First-principles data

Within DFT-r2SCAN, tetragonal Ti₂Ni₂RhIrGa₂ [P-4m2] is found to have a mean net atomic charge of Ti from Bader analysis of 1.48 e, a mean net atomic charge of Ni from Bader analysis of -0.34 e, a mean net atomic charge of Rh from Bader analysis of -1.26 e, a mean net atomic charge of Ir from Bader analysis of -1.64 e and a mean net atomic charge of Ga from Bader analysis of 0.31 e.
orthorhombic W₂Cr [Cmcm] was studied in DFT-r2SCAN, where its intraband plasma frequency equals 5.82 eV, its rms band velocity at the Fermi level equals 6.49 ×10⁵ m/s, its ρλ equals 10.2 ×10⁻¹⁶ Ω m², its minimum plasma frequency equals 5.59 eV, its ħω_p (max) equals 5.97 eV and its ρλ product along the best axis equals 9.82 ×10⁻¹⁶ Ω m².